First-principles data

At the r2SCAN+rVV10 level, HfBr4 adsorbate on TiN(111) capped with a saturated NH layer in place of the next N layer (molecular adsorption, coverage 1.08 nm⁻²) (remark: an idealized termination) shows an adsorption-induced deformation energy of the surface of 1.26 eV, an energy cost of distorting the adsorbate from its free geometry to its adsorbed geometry of 4.02 eV, an interaction term of the adsorption energy, with adsorbate and surface in their deformed geometries of -7.01 eV, an E_c^nl contribution to E_ads of -0.79 eV, an adsorption ΔZPE of 0.01 eV and a highest harmonic wavenumber of the adsorbate of 186 cm-1.